Calculated properties

| Crystal | Space group | System | Theory | Remark | Result | measured |
|---|---|---|---|---|---|---|
| BeCdSe2 | Pmn21 | - | PBEsol | - | average electronic part of the relative permittivity 7.015; directionally averaged long-wavelength refractive index 2.648 | - |
| orthorhombic MoV2O8 | Cmm2, No. 35 | -1.5% uniaxial strain parallel to [010] | PBEsol | doubtful | average electronic part of the relative permittivity 6.262; directionally averaged long-wavelength refractive index 2.502 | - |
| monoclinic RhClBr2 | C2/m, No. 12 | - | r²SCAN+D3(BJ)-ATM | - | average electronic part of the relative permittivity 5.598; directionally averaged long-wavelength refractive index 2.366 | - |
| rhombohedral InSc3Cd2O8 | R-3m, No. 166 | - | r2SCAN | - | average electronic part of the relative permittivity 4.197; directionally averaged long-wavelength refractive index 2.049; birefringence n_∥ − n_⊥ relative to the optic axis 0.005 | - |
| CsRbAu2F8 | Imm2 | - | r2SCAN | - | average electronic part of the relative permittivity 2.478; directionally averaged long-wavelength refractive index 1.574 | - |
| tetragonal Al6P2As3Sb | P-4m2, No. 115 | - | AK13 | - | average electronic part of the relative permittivity 7.368; directionally averaged long-wavelength refractive index 2.714 | - |
| Sr3La3P3Te2Se | Cm | - | PBEsol | doubtful | average electronic part of the relative permittivity 9.413; directionally averaged long-wavelength refractive index 3.068 | - |
| orthorhombic TaAl2AsO8 | Cmmm, No. 65 | - | PBEsol | doubtful | average electronic part of the relative permittivity 4.588; directionally averaged long-wavelength refractive index 2.142 | - |
| triclinic ZrCaGeO5 | P-1, No. 2 | - | PBEsol | - | average electronic part of the relative permittivity 3.968; directionally averaged long-wavelength refractive index 1.992 | - |
| triclinic Na2AsPS4 | P1, No. 1 | - | LDA | doubtful | average electronic part of the relative permittivity 6.635; directionally averaged long-wavelength refractive index 2.576 | - |
| monoclinic YCuSrSe3 | P21/m, No. 11 | - | PBEsol | doubtful | average electronic part of the relative permittivity 7.548; mean κ_lat (T = 300 K) 2.079 W/(m·K); average lattice thermal conductivity of the isotopically pure crystal at 300 K 2.094 W/(m·K); directionally averaged long-wavelength refractive index 2.747 | - |
| rhombohedral Mg4TeO7 | R3, No. 146 | - | PBEsol | - | average electronic part of the relative permittivity 4.354; directionally averaged long-wavelength refractive index 2.087; birefringence n_∥ − n_⊥ relative to the optic axis -0.003 | - |
| monoclinic ZnMg3Se2Te2 | C2, No. 5 | - | r2SCAN | - | average electronic part of the relative permittivity 5.189; directionally averaged long-wavelength refractive index 2.278 | - |
| rhombohedral cadmium metasilicate (CdSiO3) | R-3, No. 148 | - | AK13 | - | average electronic part of the relative permittivity 3.572; directionally averaged long-wavelength refractive index 1.890; birefringence n_∥ − n_⊥ relative to the optic axis 0.102 | CdSiO3 (orthorhombic): refractive index = 1.739 (at 589 nm) |
| triclinic Zn2Cu4Si2Se5S3 | P1, No. 1 | [001], [100] shear strain component = +4.5% | PBEsol | doubtful | average electronic part of the relative permittivity 8.813; directionally averaged long-wavelength refractive index 2.969 | - |
| monoclinic ordered Cd0.25Zn0.75Se | Pm, No. 6 | - | PBEsol | doubtful | average electronic part of the relative permittivity 7.432; directionally averaged long-wavelength refractive index 2.726 | - |
| AgLiIn2Se4 | I-4 | on the lattice of NaLiIn2Se4 | PBEsol | doubtful | average electronic part of the relative permittivity 7.822; directionally averaged long-wavelength refractive index 2.797 | - |
| trigonal Ag2CaSe2 | P-3m1, No. 164 | fixed SrAg2Se2 cell | r2SCAN | doubtful | average electronic part of the relative permittivity 7.164; directionally averaged long-wavelength refractive index 2.676 | - |
| orthorhombic AlAgC4P2N2 | Cmm2, No. 35 | - | PBEsol | - | average electronic part of the relative permittivity 2.805; directionally averaged long-wavelength refractive index 1.675 | - |
| monoclinic Ba2CN2BrCl | Cm, No. 8 | - | SG4 | - | average electronic part of the relative permittivity 3.336; directionally averaged long-wavelength refractive index 1.827 | - |
| tetragonal silver(I) bromide (AgBr) | P42/mnm, No. 136 | - | AM05 | doubtful | average electronic part of the relative permittivity 4.479; directionally averaged long-wavelength refractive index 2.116 | AgBr (Fm-3m): electronic permittivity = 4.7 (298 K), refractive index = 2.2 (infrared) |
| MgHgZn2Te4 | I-42m | - | r2SCAN | - | average electronic part of the relative permittivity 7.819; directionally averaged long-wavelength refractive index 2.796 | - |
| anatase-type TaNO | - | (001) biaxial strain, ε = +0.75% | LDA | - | average electronic part of the relative permittivity 7.734; directionally averaged long-wavelength refractive index 2.781; birefringence n_∥ − n_⊥ relative to the optic axis -0.146 | - |
| tetragonal Rb2Ca2SbBi | P4mm, No. 99 | +3% uniaxial strain parallel to [100] | PBEsol | doubtful | average electronic part of the relative permittivity 6.683; directionally averaged long-wavelength refractive index 2.585 | - |